First-principles data

intermetallic Fe3Co (space group Cmmm), uniaxial [100] strain of -0.8% | MEAM (force field) | volume: 11.5 Å³/atom